The band of the symmetric W-F stretch of F bonded to Mo and W (one mode per cell) at the reacting site before the step WF4* → WF3* + F* (earlier: WF6 dissociates at its bond to F, then the fragment gives F to the face) on bare Mo(110) (1.1 nm² cell) was studied in r2SCAN+rVV10 (remark: such values missed their lab check in r2SCAN+rVV10), where its harmonic wavenumber equals 526 cm-1.

Within RPBE at r2SCAN's lattice, the hafnium-hydrogen pair (Hf_Y–H_i) in cubic yttria (charge 0, C1 symmetry, local vibrational mode: the 3rd highest of 3) is found to have a harmonic wavenumber of 930 cm-1.

The aluminum-nitrogen pair (Al_La–N_O) in hexagonal lanthana (charge +2, at a 4-fold site of O, C1 symmetry, local vibrational mode: the 3rd highest of 5, mainly a stretch of O-Al) was studied in PBEsol at r2SCAN's lattice (remark: its lab check passed, but had no case like this), where its harmonic wavenumber equals 663 cm-1.

The band of the scissor of NH2 bonded to Hf and Si (one mode per cell) at the reacting site before the step N-Hf(NH2)(NEtMe)2* + NH3 → N-Hf(NH2)2(NEtMe)* + HNEtMe (earlier: Hf(NEtMe)4 binds at N-H and loses NEtMe as HNEtMe, then NH3 replaces the grafted group's NEtMe with NH2, releasing HNEtMe) on β-Si3N4(0001) surface terminated with 6.0 NH2 and 6.0 NH per nm² (1.5 nm² cell) was studied in rev-vdW-DF2 (remark: such values missed their lab check in r2SCAN+rVV10), where its harmonic wavenumber equals 1535 cm-1.

Within GGA-PBEsol, the band of the Zn-C stretch of CH2 bonded to C and Zn (mixed with the Ga-O stretch of O bonded to Ga, In and Zn; one mode per cell) at the reacting site before the step O-H* + O-ZnEt* → (O)2Zn* + C2H6 (earlier: ZnEt2 binds at O-H and loses Et as C2H6) on amorphous InGaZnO4 with 6.9 OH per nm² (1.2 nm² cell) (remark: such values missed their lab check in r2SCAN+rVV10; one small patch, and a learned potential made the glass) is found to have a harmonic wavenumber of 531 cm-1.

The band of the W-F stretch of F bonded to W (one mode per cell) at the reacting site before the step WF5* → WF4* + F* (earlier: WF6 dissociates at its bond to F) on bare Ru(0001) (1.0 nm² cell) was studied in GGA-PBEsol (remark: such values missed their lab check in r2SCAN+rVV10), where its harmonic wavenumber equals 671 cm-1.

Within r2SCAN+rVV10, the band of the antisymmetric Hf-Cl stretch of Cl bonded to Hf (mixed with the torsion of OH bonded to Si; one mode per cell) at the reacting site before the step O-HfCl3* + H2 → O-HfHCl2* + HCl (earlier: HfCl4 binds at O-H and loses Cl as HCl) on α-cristobalite SiO2(101) with 4.9 single silanols per nm² (1.6 nm² cell) (remark: such values missed their lab check in r2SCAN+rVV10; less sure, as it couples to atoms that were held) is found to have a harmonic wavenumber of 366 cm-1 and a harmonic wavenumber with D in place of H of 356 cm-1.

The band of the skeletal bend at N bonded to two C, Hf and Ir (mixed with the Hf-N stretch of N bonded to two C, Hf and Ir; the higher in wavenumber of 2 such; one mode per cell) at the reacting site after the step Hf(NMe2)4 → Hf(NMe2)3* + NMe2* on adsorbate-free Ir(111) (1.0 nm² cell) was studied in rev-vdW-DF2 (remark: such values missed their lab check in r2SCAN+rVV10; the product may have lower forms), where its harmonic wavenumber equals 525 cm-1.

B on Mg's site next to B on Mg's site in MgO [Fm-3m] (charge -1, C2v symmetry, local vibrational mode: the 2nd highest of 5, shared by the defect's B and B) was studied in HSE06 at r2SCAN's lattice (remark: its lab check passed, but had no case like this), where its harmonic wavenumber equals 1010 cm-1.

Within rev-vdW-DF2, the band of the wag of NH2 bonded to two Hf (mixed with the twist of NH2 bonded to two Hf; one mode per cell) at the reacting site before the step N-H* + SiMe3(NMe2) → N-SiMe3* + HNMe2 on aminated monoclinic HfO2(001) with 3.8 bridging NH2 and 3.8 bridging OH per nm² (1.1 nm² cell) (remark: such values missed their lab check in r2SCAN+rVV10) is found to have a harmonic wavenumber of 711 cm-1.

The silicon-hydrogen pair (Si_B–H_i) in c-boron nitride (charge 0, C3v symmetry, local vibrational mode: the highest of 2, mainly a stretch of Si-H) was studied in r²SCAN, where its harmonic wavenumber equals 2698 cm-1 and its harmonic wavenumber (D in place of the defect's H) equals 1935 cm-1.

Within r2SCAN+rVV10, the band of the Ge-H stretch of GeH bonded to three Ge (4 modes per cell) at the reacting site after the step Ge-H* + Hf(NMe2)4 → Ge-Hf(NMe2)3* + HNMe2 on fully H-covered Ge(111) surface (one terminal H per first-layer Ge) (1.2 nm² cell) (remark: the product may have lower forms) is found to have a harmonic wavenumber (intensity-weighted mean) of 2026 cm-1, an anharmonic wavenumber (Morse estimate) of 1943 cm-1 and a harmonic wavenumber with D in place of H of 1442 cm-1.

The carbon-strontium pair (C_O–Sr_Hf) in ordered Hf0.5Zr0.5O2 [Pc, #7] (polar orthorhombic phase, Hf and Zr in alternate (001) planes, charge -1, at a 3-fold site of O, C1 symmetry, local vibrational mode: the highest of 2, mainly a stretch of O-C) was studied in r²SCAN (remark: its lab check passed, but had no case like this), where its harmonic wavenumber equals 877 cm-1, its harmonic wavenumber (¹³C in place of ¹²C at the defect's C) equals 858 cm-1 and its harmonic wavenumber (¹⁸O in place of ¹⁶O at an O 1.47 Å from the defect's C) equals 858 cm-1.

The yttrium-oxygen pair (Y_Al–O_i) in α-aluminum oxide (charge 0, C1 symmetry, local vibrational mode: the highest of 2, mainly a stretch of O-O) was studied in PBEsol at r2SCAN's lattice (remark: its lab check passed, but had no case like this), where its harmonic wavenumber equals 1074 cm-1.

Within r²SCAN, the hafnium-nitrogen pair (Hf_Al–N_O) in rhombohedral LAO (charge +2, C1 symmetry, further mode above the host's phonon bands: the 2nd highest of 3, largest on an O with 2 Al and 3 La as neighbours) is found to have a harmonic wavenumber of 832 cm-1.

The band of the bend of SiH bonded to three Si (4 modes per cell) beside the reacting site before the step SiHCl3(g) → SiHCl2* + Cl* (at two neighbouring top atoms (bare Si and bare Si)) on Si(111) with adsorbed H covering the rest of the surface (1.2 nm² cell) was studied in rev-vdW-DF2, where its harmonic wavenumber (intensity-weighted mean) equals 602 cm-1.

The band of the Hf-N stretch of NH bonded to Al and Hf (one mode per cell) at the reacting site after the step N-H* + N-Hf(NH2)3* → (N)2Hf(NH2)2* + NH3 (earlier: HfCl4 binds at N-H and loses Cl as HCl, then NH3 replaces the grafted group's Cl with NH2, releasing HCl (three times)) on AlN(10-10) fully covered with Al–NH2 and N–H groups (one adsorbate per top-layer Al or N) (0.9 nm² cell) was studied in GGA-PBEsol (remark: the product may have lower forms; less sure, as it couples to atoms that were held), where its harmonic wavenumber equals 559 cm-1.

The phosphorus-phosphorus pair (P_N–P_N) in wurtzite gallium(III) nitride (charge +2, Cs symmetry, local vibrational mode: the 3rd highest of 4, in a phonon gap) was studied in r²SCAN (remark: its lab check passed, but had no case like this), where its harmonic wavenumber equals 444 cm-1.

Within rev-vdW-DF2, the band of the rock of SH2 bonded to Zn (mixed with the wag of SH2 bonded to Zn; 3 modes per cell) at the reacting site before the step S-H* + MoO2Cl2 → S-MoO2Cl* + HCl on zinc-blende ZnS(110) slab bearing two intact H2S, one SH and one H for every three surface Zn atoms (1.2 nm² cell) is found to have a harmonic wavenumber (intensity-weighted mean) of 595 cm-1.

Within PBEsol at r2SCAN's lattice, the oxygen-vacancy pair (O_P–v_In) in zinc blende indium(III) phosphide [F-43m, #216] (charge -2, C3v symmetry, local vibrational mode: the highest of 2, 2-fold degenerate) (remark: the cell may be too small) is found to have a harmonic wavenumber (64-site cell, one k-point) of 400 cm-1.

The lithium-hydrogen pair (Li_Zn–H_i) in zinc blende ZnSe [F-43m, #216] (charge 0, C3v symmetry, local vibrational mode: the highest of 3, mainly a stretch of Se-H) was studied in PBEsol at r2SCAN's lattice (remark: the cell may be too small), where its harmonic wavenumber (64-site cell, one k-point) equals 2201 cm-1.